Calculated properties

Formula & Space group & experiment & Functional & Remark & net magnetization [μB per atom] \\
\hline
hexagonal Mn3Ge & P63/mmc & Mn3Ge (D0_22, I4/mmm): saturation moment per atom = 0.23 μB (298 K, composition Mn3.4Ge) & r2SCAN meta-GGA & - & 0.66 \\
trigonal Li3 Sb2 Y1 & P-3m1, No. 164 & - & r2SCAN meta-GGA & - & 0.00 \\
tetragonal Ni2 Sb2 Sr1 & I4/mmm, No. 139 & - & r2SCAN meta-GGA & - & 0.00 \\
natroxalate (Na2C2O4) & - & - & r2SCAN meta-GGA & - & 0.00 \\
tetragonal As4 Ge1 Mg2 Sn1 & I-4, No. 82 & - & r2SCAN+rVV10 & - & 0.00 \\
tetragonal Ge1 Mn8 & I4/mmm, No. 139 & - & DFT (PBEsol) & - & 0.00 \\
orthorhombic Au4 In9 Nd11 & Cmmm, No. 65 & - & r2SCAN meta-GGA & 4f moments left out & 0.00 \\
tetragonal Be1 P4 Si2 Zn1 & I-4, No. 82 & - & r2SCAN meta-GGA & - & 0.00 \\
orthorhombic Ag6 Ba1 O4 & Pnna, No. 52 & - & HSE06 hybrid DFT & - & 0.00 \\
rhombohedral Dy6 Mo1 O12 & R-3, No. 148 & - & r2SCAN+rVV10 & 4f moments left out & 0.00 \\
cubic Sb1 Sc3 Te3 & I4132, No. 214 & - & r2SCAN meta-GGA & - & 0.00 \\
cubic Al1 Os2 Ta1 & Fm-3m, No. 225 & - & r2SCAN meta-GGA & - & 0.00 \\
tetragonal Mg1 Ni2 Tb2 & P4/mbm, No. 127 & - & r2SCAN+rVV10 & 4f moments left out & 0.00 \\
hexagonal Co1 Sn1 Th1 & P-62m, No. 189 & - & r2SCAN meta-GGA & - & 0.00 \\
tetragonal In3 Ti4 Zn1 & P4/mmm, No. 123 & - & DFT (PBEsol) & - & 0.00 \\
rhombohedral O2 Sc1 Sn1 & R-3m, No. 166 & - & r2SCAN meta-GGA & - & 0.00 \\